Calculated properties

| Compound | Symmetry | Theory | Result |
|---|---|---|---|
| Sc5Ge2Bi2 | #64 | DFT-r2SCAN | atomic volume 22.8 A^3/atom |
| α-iron tetraphosphide | - | DFT-r2SCAN | band gap pressure coefficient 9.2 meV/GPa; theoretical volume deformation potential of the band gap aV -1.32 eV; theoretical rate of change of the minimum vertical gap with the natural logarithm of volume -1.34 eV; bulk modulus 143 GPa |
| disodium tetratellurite | #2 | r2SCAN + SOC | magnitude of the valence-band spin splitting 0.00 meV; valence-band spin-splitting coefficient α 0.00 eV Å; energy separation of the spin-split conduction bands 0.00 meV; k-linear conduction-band spin-splitting coefficient 0.00 eV Å |
| Au2ScO4 | #15 | r2SCAN shifted to the HSE06 gap | long-wavelength index of refraction 2.79; optical permittivity ε_opt 7.76; index of refraction at 589 nm 3.01; birefringence in the long-wavelength limit 0.143; optical birefringence at 589 nm 0.764; direct-transition absorption onset at α = 1 × 10⁴ cm⁻¹ 1.92 eV |